compound  case  method  remark  result
the reaction CH3CH2I* → CH2CH2I* + H* on Ir(111) precovered with 2.9 PF3 per nm²  1.03 nm² cell  harmonic transition-state theory on optB88-vdW//rev-vdW-DF2  the same calculation in rev-vdW-DF2 missed its lab check on clean surfaces' barriers; any barrier to entering the layer is left out  common logarithm of the reaction probability per surface collision from the gas phase at 300 °C, layer blocking not included -2.6
the reaction Mo(C6H6)(CO)3* → Mo(C6H6)(CO)2* + CO* on Mo(110) precovered with 9.1 NH per nm²  1.75 nm² cell  harmonic transition-state theory on optB88-vdW//rev-vdW-DF2  the same calculation in rev-vdW-DF2 missed its lab check on clean surfaces' barriers; the barrier may be too high, as the path starts above the reactants' lowest state; counts from the reactant's rearranged layer; the top may be too high, as its layer is in a higher form than the reactant's; may be too fast, as any rise to the separated fragments isn't counted  common logarithm of the reaction probability per surface collision from the gas phase at 300 °C, layer blocking not included 0.0
dissociation of adsorbed CH3OH into adsorbed CH3O and H on the Ru(0001) surface precovered with 1.9 MeCp ligands per nm²  slab area 1.59 × 10⁻¹⁴ cm² per cell  harmonic transition-state theory on RPBE//rev-vdW-DF2  any barrier to entering the layer is left out  common logarithm of the reaction probability per surface collision from the gas phase at 300 °C, layer blocking not included -8.7
reaction Rh(EtCp)(cod)* → Rh(cyclo[C(CHCH3)CHCHCHCH])(cod)* + H* on Rh(211) precovered with 1.1 (EtCp) per nm²  1.78 nm² cell, cod: 1,5-cyclooctadiene  harmonic transition-state theory on optB88-vdW//rev-vdW-DF2  the same calculation in rev-vdW-DF2 missed its lab check on clean surfaces' barriers; may be too fast, as any rise to the separated fragments isn't counted  common logarithm of the reaction probability per surface collision from the gas phase at 300 °C, layer blocking not included 0.0
decomposition of Co(CO)4* to Co(CO)3* + CO* on the (100) face of CoSi terminated by both cobalt and silicon and carrying 20.5 Co adatoms per square nanometer  slab area 1.17 × 10⁻¹⁴ cm² per cell  harmonic transition-state theory on RPBE//rev-vdW-DF2  may be too fast, as any rise to the separated fragments isn't counted  log10 of the reactive uptake coefficient per gas-surface collision at T = 300 °C 0.0
reaction Cu(hfac)(vtms)* → Cu(hfac)* + vtms* on Al-terminated θ-CuAl2(001) precovered with 1.6 hfac per nm²  1.83 nm² cell, hfac: hexafluoroacetylacetonate, vtms: vinyltrimethylsilane, SiC5H12  harmonic transition-state theory on RPBE//rev-vdW-DF2  the surface itself rearranges; the layer rearranges into a higher form than its reference, and a lower one may exist; may be too fast, as any rise to the separated fragments isn't counted; further bonds break past the saddle  common logarithm of the reaction probability per surface collision from the gas phase at 300 °C, layer blocking not included -16.7
Co(CH2CHCH2)(CO)3* → Co(CO)3* + CH2CHCH2* on Co-precovered, Si-terminated CoSi2(111) (6.1 Co/nm²)  slab area 1.49 × 10⁻¹⁴ cm² per cell  harmonic transition-state theory on RPBE//rev-vdW-DF2  the barrier may be far too high, as the path may not begin at the reactant's lowest pose; a lower path, on which other bonds change too, may exist; only an estimate, as no saddle converged; may be too fast, as any rise to the separated fragments isn't counted  log10 of the reactive uptake coefficient per gas-surface collision at T = 300 °C -7.9